hexagonal MgNaP (P-62m) by r2SCAN meta-GGA → ΔHf -0.65 eV per atom
rhombohedral B2BaHfO6 (R-3) by DD-r2SCANH with spin-orbit coupling → computed band gap 8.39 eV
YThSbTe (P4/mmm) by r2SCAN meta-GGA → density 7.63 g/cm^3, E_hull (compound itself excluded from the hull) 44 meV atom⁻¹, cohesive energy per atom 5.02 eV per atom, density of states at the Fermi energy 0.70 per eV per atom
rhombohedral Ba2Br6Zn (R-3) by r2SCAN meta-GGA → ΔHf -1.98 eV per atom
trigonal GeK2O6Te (P-31c) by HSE06+D3 → computed Eg (direct) 5.19 eV, density 4.53 g/cm^3, E_hull (compound itself excluded from the hull) -19 meV atom⁻¹
tetragonal BaCo2P2 (I4/mmm) by r2SCAN+rVV10 (remark: the magnetic order is undecided) → net magnetic moment μ 0.20 μB/atom
Th2PoTe (Fm-3m) by r2SCAN meta-GGA → ΔHf -1.07 eV per atom
monoclinic Bi4O13Re2 (P21) by r2SCAN meta-GGA → density 7.46 g/cm^3, E_hull (compound itself excluded from the hull) 10 meV atom⁻¹, cohesive energy per atom 4.77 eV per atom
monoclinic Cl2Se3Tl2 (C2) by r2SCAN+rVV10 → average volume per atom 29.2 Å³ per atom
parkerite-type Bi2Rh3S2 by r2SCAN meta-GGA → transport spin polarization (negative if minority spins dominate) 0.0 %, minimum directional plasma frequency 1.83 eV, ħω_p (largest principal component) 2.96 eV, product of bulk resistivity and electron mean free path 34.4 10⁻¹⁶ Ω m², minimum ρλ over the transport axes 24.6 10⁻¹⁶ Ω m², product of bulk resistivity and mean free path along the least favourable axis 61.3 10⁻¹⁶ Ω m²
monoclinic Cl3LuY (C2/m) by r2SCAN+rVV10 → static dielectric constant 9.6
tetragonal La8O8SeTe3 (P4/mmm) by r2SCAN meta-GGA → density 6.41 g/cm^3, E_hull (compound itself excluded from the hull) 4 meV atom⁻¹, cohesive energy per atom 6.50 eV per atom
orthorhombic Sn2O3 (tin sesquioxide) (Pmn21) by DFT-LDA → ΔHf -1.75 eV per atom
monoclinic As2H3O9Ta (C2) by r2SCAN meta-GGA → average volume per atom 11.4 Å³ per atom
orthorhombic AcBrTe (Pmmn) by HSE06 hybrid DFT → computed Eg (direct) 2.83 eV
orthorhombic Cl6HfTe6 (Pbcm) by r2SCAN+rVV10 → net magnetic moment μ 0.00 μB/atom
orthorhombic AuNaPb (Imm2) by r2SCAN meta-GGA → computed band gap 0.00 eV
NaAu4Al4 (I422) by r2SCAN meta-GGA → net magnetic moment μ 0.00 μB/atom
tetragonal K2MgPd2 (P4/nmm) by r2SCAN meta-GGA → ΔHf -0.30 eV per atom
KAg3S2 (P-3m1) by r2SCAN meta-GGA → density 4.31 g/cm^3, E_hull (compound itself excluded from the hull) 32 meV atom⁻¹, cohesive energy per atom 3.04 eV per atom
CoNiBe3 (I4mm) by r2SCAN meta-GGA → computed band gap 0.00 eV
SnO(CO3) (Amm2) by r2SCAN+rVV10 → average volume per atom 9.6 Å³ per atom
rhombohedral AgF6Rb (R-3) by r2SCAN meta-GGA → density 4.07 g/cm^3, E_hull (compound itself excluded from the hull) -30 meV atom⁻¹
TiNbCN (R3m) by r2SCAN meta-GGA → density 6.64 g/cm^3, E_hull (compound itself excluded from the hull) 74 meV atom⁻¹, cohesive energy per atom 7.10 eV per atom, density of states at the Fermi energy 0.33 per eV per atom